DFT results

Q: What does r2SCAN+rVV10 give for P63/mcm Nb5N6(0001) on Pm-3m AuZn(111)?
A: The work of separation is 2.16 J/m², the shortest distance across is 2.54 Å and the contact potential is -1.08 eV.

Q: What does r2SCAN+rVV10 give for TiGe2(111) (Fddd) covered by NbSb2(10-1) (C2/m)?
A: The work of separation is 1.40 J/m², the shortest distance across is 2.55 Å and the contact potential is 0.377 eV.